Simulation summary

HSE06 on r2SCAN geometries predicts that an O atom (bonded to 2 In and 2 Ga; to 1 In and 2 Ga without the defect; 3.13 Å from the defect) at an O vacancy holding one H (charge +1; as H on metal; the missing O was bonded to 2 In, 1 Ga and 1 Zn; nearest metals In at 2.1 Å, Zn at 2.2 Å, Ga at 2.2 Å, In at 2.8 Å and Ga at 3.3 Å) in amorphous phase of InGaZnO4 (3 K/ps quench) (remark: such values missed their lab check; a learned potential made the glass; includes a lasting rearrangement of the glass) has a C_Q(¹⁷O) of 2.72 MHz.